Simulation summary

According to DFT-r2SCAN, tetragonal IrSi₂ in P4/mbm has an atomic volume of 15.0 Å3/atom.
At the DFT-r2SCAN level, ThPtGe in P63/mmc shows an atomic volume of 21.9 Å3/atom.